Calculations on NaPd2 (P63/mmc) with r²SCAN yield a computed band gap E_g of 0.00 eV. With HSE06, we obtain for ScOI (R-3m) a computed band gap E_g of 2.28 eV. Calculations on LiCuIn2O4 (P-3m1) with HSE06 yield a computed band gap E_g of 1.79 eV. Calculations on inverse spinel Zn2SnO4 (Imma) (start: HSE06) with GW (G0W0 from HSE06) yield a computed band gap E_g of 3.69 eV. Calculations on ZrTa (P4/nmm) with PBEsol yield a computed band gap E_g of 0.00 eV. With r²SCAN+rVV10, we obtain for Cs2Te2 (Cmmm) a computed band gap E_g of 0.60 eV. Calculations on NaTl2PO4 (P21/m) with r²SCAN yield a computed band gap E_g of 3.51 eV. With HSE06, we obtain for Zn3SCl4 (I-4m2) a computed band gap E_g of 4.57 eV. Calculations on CsGaTe2 (C2/c) with r²SCAN+rVV10 yield a computed band gap E_g of 1.82 eV. With GW (G0W0 from r²SCAN), we obtain for Ca4MgSi2N6 (C2/m) (start: r²SCAN) a computed band gap E_g of 4.00 eV. With HSE06, we obtain for Cs3As5O9 (P31m) a computed band gap E_g of 4.43 eV. Calculations on CsNbN2 (I-42d) with HSE06 yield a computed band gap E_g of 2.67 eV. With r²SCAN, we obtain for Li6BeGeSi (P-6m2) a computed band gap E_g of 0.00 eV. With DD-r²SCANH with spin-orbit coupling, we obtain for RbBr3 (I4/mcm) a computed band gap E_g of 3.81 eV. With r²SCAN, we obtain for Ba2PtGa (R3m) a computed band gap E_g of 0.00 eV. Calculations on CaHgCl4 (P-1) with HSE06 yield a computed band gap E_g of 3.84 eV.